First-principles data

formula; space group; case; method; remark; result
ruthenium oxide RuO2; P42/mnm; nitrogen trapped by the ruthenium vacancy, N with 1 NN O, one host atom moved: O_O → O_Ru, incl. E_f of the vacancy, N relative to N2(g), removed Ru relative to pure Ru; r²SCAN; "not checked against measurements; run without spin, though r2SCAN would give the crystal moments"; "heat of solution without zero-point correction 5.00 eV; E_sol (with ZPE) 5.06 eV"
Si-I; -; As_Si-N_i, net magnetization 1 μB (q = +1), 0 μB (q = 0); HSE06; "one charge is never the lowest (negative U); such barriers missed their lab check, and real ones can be far lower"; classical barrier for hole capture at charge state 0 (configuration-coordinate diagram) 0.05 eV
bare 4H-SiC(11-20); -; "C atom (in C2H6ClSi; bonded to 3 H and Si; one of 2 alike) of reacted SiMe3Cl (split into C2H6ClSi (on C and Si) and CH3 (on Si)), coverage 0.93 per nm²"; r2SCAN on r2SCAN+rVV10 geometries; other products may be lower; "initial-state Bader charge of C (no core hole) -0.78 e; net Bader charge of the core-ionized carbon atom, core-hole charge included -1.44 e; number of electrons gained by the adsorbate on core-hole formation from Bader analysis, which overestimates the charge transfer 0.21; peak-to-peak variation of the initial-state carbon 1s shift among like atoms 0.05 eV"
missing O atom with F added near the Al2O3/4H-SiC(0001) interface; -; 0.8 Å into a-Al2O3 from interface 1, Al2O3/4H-SiC(0001) (Si face); HSE06; "one site in one model; a metastable level; includes a wider rearrangement of the stack; this method missed its lab check"; trap energy ET − EV for the 0/-1 transition, with EV of 4H-SiC 2.26 eV